Simulation summary

| crystal | functional | remark | standard deviation over sites beside voids of the lowest single-hop barrier (charge 0, N2 moves to another place) [eV] |
|---|---|---|---|
| an interstitial N2 molecule in amorphous In-Ga-Zn oxide (In:Ga:Zn = 4:2:3) | HISS | a learned potential made the glass; not checked against measurements; a lower hop is often missed; one hop doesn't show how mobile it is | 0.74 |